Nb3Fe2Ni in I4/mmm, on the lattice of Hf3Fe2Ni
functional: r²SCAN
remark: doubtful
net magnetic moment μ: 0.2 μB per atom